DFT results

Within SevenNet-l3i5 (machine-learned potential), a (0 0 1)-oriented surface of rutile-type zirconia (slab thickness = 4.8 Å) is found to have a surface energy of 2.0 J m-2. Experimentally, ZrO2 (monoclinic, P21/c) has a mean surface energy of 3.4 J/m² (surface enthalpy, anhydrous surface, averaged over facets, calorimetry on nanoparticles).

The (11-20) surface of V2CSi (R-3m) (5.7 Å film) was studied in DFT-PBEsol, where its surface energy equals 2.6 J m-2.

A (11-20)-oriented surface of trigonal TaSiC2 (P3m1) (slab thickness = 4.8 Å) was studied in DFT-PBEsol, where its surface energy equals 2.1 J m-2.

Within PET-MAD-S 1.6 (machine-learned potential), a (1 0 0)-oriented surface of tetragonal CdZn4Se5 (I-4m2) (slab thickness = 4.1 Å) is found to have a surface energy of 0.4 J m-2.

A (1 1 0)-oriented surface of rutile rhodium dioxide (slab thickness = 6.3 Å) was studied in DFT-PBEsol, where its surface energy equals 1.4 J m-2.

A (11-20)-oriented surface of rhombohedral calcium nitride bromide (Ca2NBr) (R-3m) (slab thickness = 3.7 Å) was studied in PBE+D4 (remark: doubtful: it includes the strain energy of another functional's geometry), where its surface energy equals 0.6 J m-2.

A (1 0 0)-oriented surface of orthorhombic tungsten phosphide (slab thickness = 11.4 Å) was studied in DFT-PBEsol (remark: doubtful: it includes the strain energy of another functional's geometry), where its surface energy equals 2.5 J m-2.

Within PET-OMat-S (machine-learned potential), a (0 0 1)-oriented surface of cubic FeRu (Fd-3m) (slab thickness = 3.7 Å) (remark: not the ground state) is found to have a surface energy of 2.5 J m-2.

A (11-20)-oriented surface of rhombohedral Cd2Zn3S4Se (R3m) (slab thickness = 7.9 Å) was studied in PET-MAD-S 1.6 (machine-learned potential), where its surface energy equals 0.4 J m-2.

A (1 0 0)-oriented surface of orthorhombic CuSeS (Pca2_1) (slab thickness = 6.0 Å) was studied in WC (remark: doubtful: it includes the strain energy of another functional's geometry), where its surface energy equals 0.4 J m-2.

A (0 1 0)-oriented surface of hexagonal WTiSi2 (P-6m2) (slab thickness = 5.9 Å) was studied in PET-OMAD-S (machine-learned potential), where its surface energy equals 2.2 J m-2.

A (1 0 0)-oriented surface of orthorhombic FeBiI (Pmn2_1) (slab thickness = 9.3 Å) was studied in DFT-PBE, where its surface energy equals 0.4 J m-2.

Within SevenNet-l3i5 (machine-learned potential), a (1 0 1)-oriented surface of tetragonal platinum(II) sulfide (slab thickness = 12.1 Å) is found to have a surface energy of 0.6 J m-2.

The (100) surface of VMoPt4 (C2/m) (4.2 Å film) was studied in MACE-MPA-0 (machine-learned potential), where its surface energy equals 2.0 J m-2.

A (11-20)-oriented surface of hexagonal ZrTiInN (P-6m2) (slab thickness = 6.4 Å) was studied in DFT-r2SCAN (remark: doubtful: it includes the strain energy of another functional's geometry), where its surface energy equals 1.7 J m-2.

A (1 0 1)-oriented surface of tetragonal bismuth oxytelluride (Bi2O2Te) (I4/mmm) (slab thickness = 3.8 Å) was studied in DFT-PBEsol, where its surface energy equals 0.4 J m-2.